Calculated properties

monoclinic TaMnGe4 (C2/m, monoclinic), -1.2% [010] uniaxial strain by PET-OMat-S (machine-learned potential) => volume per atom 15.3 A^3/atom